Formula; Space group; System; Functional; Result
ZrTi₃Co₂Ni₂Ge₄; Pm, #6; under 3 GPa pressure; r²SCAN; "maximum first-shell Ge–neighbour separation r_max 2.742 Å; relative change in volume ΔV/V0 -1.688 %"
gamma-PbGe₄O₉; -; uniaxial [100] strain of +1.2%; r²SCAN; "maximum first-shell Ge–neighbour separation r_max 1.937 Å; average transverse strain -0.344 %"
Co2Ge; Pnma; +1.6% uniaxial strain along [010]; GGA-PBEsol; "maximum first-shell Ge–neighbour separation r_max 2.619 Å; average transverse strain -0.486 %"
Pb2SiGe2; Cm; -1% uniaxial strain along [100]; r²SCAN; "maximum first-shell Ge–neighbour separation r_max 2.770 Å; average transverse strain 0.251 %"
alpha-PbO2-type GeO₂; Pbcn, #60; under biaxial strain of -3% in the (010) plane; HSE; "maximum first-shell Ge–neighbour separation r_max 1.943 Å; strain along the (010) plane normal 2.624 %"
SnGeSeTe; Pm, #6; under biaxial strain of -1.5% in the (001) plane; r²SCAN+rVV10; "maximum first-shell Ge–neighbour separation r_max 2.746 Å; strain along the (001) plane normal 0.612 %"
Sn₄SiCGe₄; P1, #1; under biaxial strain of +1% in the (001) plane; r²SCAN; "maximum first-shell Ge–neighbour separation r_max 2.681 Å; strain along the (001) plane normal -0.599 %"
Ti₂NbSiGe₅; C2, #5; under 4 GPa pressure; r²SCAN; "maximum first-shell Ge–neighbour separation r_max 2.873 Å; relative change in volume ΔV/V0 -2.675 %"